PBEsol+D3 predicts that a sheet of β-As2Te3 (space group R-3m) (2 layers) has a hole effective mass (harmonic mean over directions) of 0.217 mₑ. DFT-HSE06 gives a neutral vacant tellurium site in La$_2$PTe (space group R-3m) (supercell of 28 atoms) a D(E) averaged from about 0.4 eV below to about 0.4 eV above E$_F$ of 0.420 states/eV per atom. DFT-r2SCAN gives the (100) CsLiMgS$_2$ surface (space group I-4m2) (4.2 Å thick film) an E$_{vac}$ − E$_{CBM}$ of 1.28 eV. PET-MAD-S 1.6 (machine-learned potential) predicts that TaPd8 (space group I4/mmm) has an E$_{form}$ of -0.34 eV per atom.